Simulation summary

compound & space group & case & functional & remark & result \\
\hline
orthorhombic LaPdSnGe (001) surface & No. 63 & LaPdSnGe-terminated, with LaPdSnGe beneath & r2SCAN & - & surface energy σ 0.90 J m-2 \\
monoclinic Sr$_9$Cu$_2$Zn$_4$O$_{14}$ & No. 12 & magnesium substituting for copper (Mg$_{Cu}$), in the growth environment that most promotes this defect & r2SCAN with HSE06 band edges & further charges may be stable & defect formation energy at the valence band maximum (q = +1) 0.49 eV; defect formation energy at the valence band maximum (q = 0) 4.00 eV; defect formation energy at the valence band maximum (q = -1) 7.50 eV \\